When tetragonal ordered Hf0.5Ti0.5O2 in I41/a is calculated with PET-OMat-S+D3(BJ) (machine-learned potential) (remark: doubtful: the cell and its end members may not have kept one structure), the E_mix (ref. HfO2 and TiO2, both P42/nmc) is -57.48 meV per atom.